## interstitial H near the interface of nitrided SiO2 on the polar faces of 4H-SiC, 4.9 Å into the 4H-SiC from interface 1, the Si face, (0001), of 4H-SiC against nitrided SiO2, bonded to 1 C + 1 Si at charge +1, bonded to 4 Si at charge -1
HSE06 results
remark: one site in one model; its depth differs with its charge; this method missed its lab check
(+1/-1) charge transition level above the VBM of 4H-SiC: 1.78 eV
E$_{C}$ − ε(+1/-1) of 4H-SiC: 1.35 eV
E$_{t}$ − E$_{v}$ (+1/-1), a-SiO$_{2}$: 4.28 eV
thermodynamic transition level (+1/-1), energy below the conduction band minimum of amorphous SiO$_{2}$: 3.19 eV